Simulation summary

Crystal; Space group; Functional; Remark; Magnetization M [μ_B/atom]
CaEu3Cl4F4; No. 99; r2SCAN; the magnetic order is undecided; 1.75
Mn3OsO6; P1; r2SCAN+U; -; 0.30
Rb3AlSb2; No. 72; r2SCAN+rVV10; -; 0.00
Sr3TlSn3Bi; No. 6; r2SCAN; -; 0.00
RbGeCl3; No. 221; r2SCAN+rVV10; -; 0.00
KLi2NbO4; No. 11; r2SCAN; -; 0.00
EuBrCl; No. 62; r2SCAN; -; 2.33
YOI; No. 129; r2SCAN+rVV10; -; 0.00